Simulation summary

crystal & symmetry & case & method & remark & ⁸⁹Y isotropic hyperfine coupling constant [MHz] & A$_{dip}$(⁸⁹Y) (A∥ = A$_{iso}$ + 2A_dip) [MHz] \\
\hline
cubic Y2O3 & Ia-3 & Ge on Y's site next to Ge on Y's site, charge -1, spin 1/2, on the Y site with 6 O at a mean 2.28 Å and the Y site with 6 O at a mean 2.28 Å, about C1 symmetry, nucleus: Y with 6 O at 2.22 to 2.32 Å, 3.83 Å from the atom with the most spin & DFT-HSE06 & this charge is never the stable one; the isotropic part lacks core polarization & -10.7 & -1.16 \\
wurtzite AlN & P6$_{3}$mc & Y–vacancy defect pair ($\mathrm{Y_{Al}}$–$\mathrm{V_{N}}$), charge +2, spin 1/2, about Cs symmetry, nucleus: Y with 4 N at 2.14 to 2.83 Å, part of the defect, 3.16 Å from the atom with the most spin & DFT-HSE06 & the isotropic part lacks core polarization & -94.5 & -12.4 \\
hexagonal La2O3 & P-3m1 & Y on La's site next to Zr on La's site, charge 0, spin 1/2, about Cs symmetry, nucleus: Y with 6 O at 2.25 to 2.41 Å, part of the defect, 3.95 Å from the atom with the most spin & r²SCAN on HSE06 geometries & this charge is never the stable one; the isotropic part lacks core polarization & -6.23 & -0.26 \\